DFT results

RPBE//r2SCAN+rVV10 gives the etch step F(g) → F (on its neighbour Si), with none of the surface's bonds parted (the first reaction of F• near the C-Si back bond of (*Si)2(*SiF)CF; C in place of the reacting Si atom) on Si(100)-(2×1) slab fully F-capped at the dimers, one F per dimer atom (1.18 nm² cell) (remark: not checked against measurements; a structure isn't fully relaxed; its electronic state is in doubt) a reaction energy (from the separated reactants to the product) of -3.21 eV.
optB88-vdW//rev-vdW-DF2 predicts that the elementary step CHCCHCHO* + * → CHCCHCO* + H* on Rh(100) (remark: not checked against measurements) has a reaction energy (each species adsorbed separately) of 0.10 eV.
RPBE//rev-vdW-DF2 predicts that the reaction Si2H6* → 2 SiH3* on Si-terminated tetragonal MoSi2(112) precovered with 8.1 Cl per nm² (1.24 nm² cell) (remark: not checked against measurements; the surface itself rearranges; the layer rearranges into a higher form than its reference, and a lower one may exist; the layer has a lower arrangement that the search missed; may include a further rebuilding of the surface) has a reaction energy (each species adsorbed separately) of 1.50 eV.
RPBE//r2SCAN+rVV10 predicts that the reaction C2H5* + H* → C2H6(g) (recombinative desorption) at two neighbouring top atoms (N-C2H5 and N-H) on H-precovered GaN(000-1), reaction site excepted (H on three top atoms in four, 1.05 nm² cell) (remark: not checked against measurements) has a reaction energy (to the separated products) of 3.04 eV.
rev-vdW-DF2//r2SCAN+rVV10 predicts that the etch step F2(g) → F (on a further I) + F (on a further I), with none of the surface's bonds parted, and I-I formed (the first reaction of F2 near the Ge-Ge dimer bond of (*Ge)2(*GeI)GeI) on I-Ge(100) surface (2×1, 1 I on each dimer atom) (1.28 nm² cell) (remark: not checked against measurements) has a reaction energy (from the separated reactants to the product) of -2.21 eV.
optB88-vdW//rev-vdW-DF2 predicts that the step cyclo[CH(SiCl2)CHCHCHCH]* → cyclo[CH(SiCl)CHCHCHCH]* + Cl* on silicon-terminated HfSi(210) (axes b < c < a) (remark: not checked against measurements) has a reaction energy (each species adsorbed separately) of -0.42 eV.
r2SCAN+rVV10 gives the etch step XeF2(g) → F (on 1 Ru) + XeF (on 2 Ru) (XeF2 breaking its Xe-F bond) on bare ruthenium (10-10) facet (0.92 nm² cell) (remark: not checked against measurements; its electronic state is in doubt; r2SCAN+rVV10's magnetism here may be an artefact) a reaction energy (from the separated reactants to the product) of -3.11 eV.
rev-vdW-DF2//r2SCAN+rVV10 predicts that the reaction Si3H8(g) → Si2H5* + SiH3* (dissociative adsorption; Si2H5 goes to the Ge atom and SiH3 to the Sn atom) at the two atoms of one dimer (bare Ge and bare Sn) on otherwise H-covered Ge(001)-2×1 (2.56 nm² cell) (remark: not checked against measurements; one fragment hasn't reached its own site; other bonds change too) has a reaction energy (from the separated reactants to the product) of -0.34 eV.
rev-vdW-DF2 gives Cl atom transfer from adsorbed Si2Cl6 to the Si-terminated Mo5Si3(110) surface, leaving SiCl2SiCl3* (remark: not checked against measurements) a reaction energy (each species adsorbed separately) of -2.12 eV.
optB88-vdW//rev-vdW-DF2 gives the elementary step CH3CH2I* → C2H5* + I* on EtCp-covered Ir(111) (1.9 EtCp nm⁻²) (1.61 nm² cell) (remark: not checked against measurements) a reaction energy (each species adsorbed separately) of -1.20 eV.
optB88-vdW//rev-vdW-DF2 gives decomposition of adsorbed CoH(PF3)2 to adsorbed CoH(PF3) and adsorbed PF3 on Co/Si-terminated CoSi2(110) (remark: this method puts whole depositions too far uphill) a reaction energy (each species adsorbed separately) of -0.72 eV.
rev-vdW-DF2 gives the reaction NiH(tmeda)Cl* → Ni(tmeda)Cl* + H* on Al-terminated NiAl(100) (tmeda: tetramethylethylenediamine) (remark: this method puts whole depositions too far uphill) a reaction energy (each species adsorbed separately) of 0.10 eV.
r2SCAN+rVV10 gives the reaction Si-O + H2S → Si-SH + H-O of one molecule with one Si-O bond in a-HfSiO4 (at one 1.61 Å bond picked for a low transition state and for a low product, with the attacked Si bonded to 4 O, and the leaving O to 1 Si and 1 Hf at an angle of 137° to the bond) (remark: this method missed its lab check on reaction energies; a learned potential made the glass; other bonds change too; the search is unsure in glasses with a metal; the attacked bond doesn't fully break) a reaction energy (from the free gas and the empty glass, negative if favourable) of -0.19 eV.
rev-vdW-DF2 predicts that the elementary step CH3COH* + * → CH3CO* + H* on Pt(111) (remark: not checked against measurements) has a reaction energy (each species adsorbed separately) of -0.11 eV.
RPBE//r2SCAN+rVV10 gives the reaction SnH2* → SnH* + H* (decomposition of an adsorbed fragment; the group's H moves to a surface Si atom that is two bonds from its site) bridging the two atoms of one dimer (Si and Si) on otherwise clean Si0.5Ge0.5(001)-2×1, strained to the lattice of Si (−2.0%) (2.36 nm² cell) (remark: not checked against measurements; one random arrangement of the alloy) a reaction energy of -0.67 eV.
r2SCAN+rVV10//rev-vdW-DF2 predicts that the reaction NH* → H* + N* on Al/Cu-terminated η2-CuAl(001) (axes b < c < a) (remark: not checked against measurements) has a reaction energy (each species adsorbed separately) of 0.41 eV.
r2SCAN+rVV10 gives the reaction Ga-O + HF → Ga-F + H-O of one molecule with one Ga-O bond in a-Ga2O3 (mean over 3 typical bonds) (remark: this method missed its lab check on reaction energies; a learned potential made the glass; the search is unsure in glasses with a metal; many such bonds gave no path; at some sites the attacked bond doesn't fully break; at some sites it includes a lasting rearrangement of the glass) a reaction energy (from the free gas and the empty glass, negative if favourable) of -0.47 eV.
RPBE//rev-vdW-DF2 gives the surface reaction NO(ads) → N(ads) + O(ads) on Al-terminated Ni2Al3(10-11) (remark: not checked against measurements) a reaction energy (each species adsorbed separately) of -3.43 eV.
rev-vdW-DF2 gives H2* + Cl* → HCl* + H* on Al3Sc(111) (Al/Sc termination, precovered with 8.6 Cl per nm²) (1.16 nm² cell) (remark: not checked against measurements) a reaction energy (each species adsorbed separately) of 0.86 eV.
RPBE//rev-vdW-DF2 gives the reaction Ta(HI)NI3* → TaNI3* + HI* on N-terminated ε-TaN(10-11) (remark: this method puts whole depositions too far uphill) a reaction energy (each species adsorbed separately) of -1.16 eV.
r2SCAN+rVV10//rev-vdW-DF2 predicts that the reaction Al(N(CH3)3)* → Al* + N(CH3)3* on Al-terminated D023-ZrAl3(110) (remark: this method puts whole depositions too far uphill) has a reaction energy (each species adsorbed separately) of -0.28 eV.
HSE06-D3(BJ)//r2SCAN+rVV10 with a ωB97M-V cluster correction predicts that the etch step (*N)2(*NH)SiCl + HF(g) + HF(g) → (*N)2SiClF + *NH2 + HF(g) (HF breaking the Si-N back bond (to *NH), with a second HF as the proton's relay) on β-Si3N4(0001) surface with 6.0 Cl atoms and 6.0 NH groups per nm² (1.50 nm² cell) (remark: not checked against measurements; the path runs on past a lower adduct) has a reaction energy (from the separated reactants to the separated products) of 1.43 eV, a reaction energy (from the separated reactants to the adsorbed products, before desorption) of 1.17 eV and a desorption energy of the gaseous product of 0.26 eV.
r2SCAN+rVV10//rev-vdW-DF2 gives decomposition of adsorbed Al(C2H5)Cl2 to adsorbed AlCl2 and adsorbed C2H5 on Al/Ru-terminated RuAl(110) (remark: this method puts whole depositions too far uphill; the slab's lower magnetic state isn't used) a reaction energy (each species adsorbed separately) of -0.04 eV.
RPBE//rev-vdW-DF2 gives the dissociation of adsorbed Al(CH3)3 into adsorbed Al(CH3)2 and CH3 on Al-terminated Al3Ti(110) with 15.0 preadsorbed F atoms per nm² (1.4 nm² cell) (remark: this method puts whole depositions too far uphill; the surface itself rearranges; the layer rearranges into a lower form than its reference; the layer has a lower arrangement that the search missed; may include a further rebuilding of the surface) a reaction energy (each species adsorbed separately) of -1.39 eV.
RPBE//rev-vdW-DF2 gives Al(C2H5)I* → AlI* + C2H5* on the Al/Cu-terminated θ-CuAl2(101) surface (remark: this method puts whole depositions too far uphill) a reaction energy (each species adsorbed separately) of 0.00 eV.
ωB97M-V//r2SCAN+rVV10 gives the reaction SiH4(g) + NH2* → NH(SiH3)* + H2(g) (exchange with a surface group; the two bonds swap partners) at a surface Al atom on otherwise adsorbate-free AlN(10-10) surface (a neighbouring N bears H, 1.23 nm² cell) (remark: not checked against measurements; other bonds change too) a reaction energy (from the separated reactants to the separated products) of -0.85 eV, a reaction energy (from the separated reactants to the adsorbed products, before desorption) of -1.11 eV and a desorption energy of the gaseous product of 0.25 eV.
RPBE//r2SCAN+rVV10 gives the reaction O-H* + O-GaCl2* → (O)2GaCl* + HCl (later ligand exchange; following O-H* + GaCl3 → O-GaCl2* + HCl; the grafted Ga is bonded to one O and one OH of the surface) on a-SiO2 (4.1 OH/nm²) (1.45 nm² cell) (remark: not checked against measurements; one patch of a glass that a learned potential made; other bonds change too) a reaction energy (to the separated products) of 1.30 eV, a reaction energy (to the adsorbed products, before desorption) of 1.06 eV and a desorption energy of the gaseous product of 0.24 eV.
r2SCAN+rVV10 gives the reaction SiHCl(g) → SiHCl* (addition to dangling bonds; the Si atom bridges the two sites) at the two atoms of one dimer (bare Si and bare Si) on otherwise H-covered 3C-SiC(001)-2×1 (1.52 nm² cell) (remark: not checked against measurements) a reaction energy (from the separated reactants to the product, at the best site found) of -3.53 eV.
r2SCAN on r2SCAN+rVV10 geometries predicts that the reaction Hf-O + H2 → Hf-H + H-O of one molecule with one Hf-O bond in a-Hf2Si2O5N2 (at one 2.33 Å bond picked as typical, with the attacked Hf bonded to 5 O and 2 N, and the leaving O to 1 Si and 2 Hf at angles of 87° and 108° to the bond) (remark: the same calculation in r2SCAN+rVV10 missed its lab check on reaction energies; a learned potential made the glass; other bonds change too; the search is unsure in glasses with a metal; the attacked bond doesn't fully break) has a reaction energy (from the free gas and the empty glass, negative if favourable) of 1.26 eV.
RPBE//rev-vdW-DF2 predicts that the reaction CH2CN* → CH2* + CN* on Hf/N-terminated HfN(100) (remark: not checked against measurements) has a reaction energy (each species adsorbed separately) of 0.73 eV.
rev-vdW-DF2 on r2SCAN+rVV10 geometries predicts that the reaction Nb-O + HF → Nb-F + H-O of one molecule with one Nb-O bond in amorphous Nb2O5 (lowest found in a search over such bonds) (remark: the same calculation in r2SCAN+rVV10 missed its lab check on reaction energies; a learned potential made the glass; the search is unsure in glasses with a metal; the attacked bond doesn't fully break) has a reaction energy (from the free gas and the empty glass, negative if favourable) of -1.37 eV.
PBE0-D3(BJ) on r2SCAN+rVV10 geometries gives the reaction Si-H + CH3OH → Si-OCH3 + H2 of one molecule with one Si-H bond in a-Si:H with 10 at.% H (H12Si108 model) (at one 1.49 Å bond picked as typical, with the attacked Si bonded to 1 H and 3 Si, and the leaving H to 1 Si) (remark: the same calculation in r2SCAN+rVV10 missed its lab check on reaction energies; a learned potential made the glass; some cells of the glass have a lower form) a reaction energy (from the free gas and the empty glass, with the by-product removed to the gas, negative if favourable) of 0.02 eV.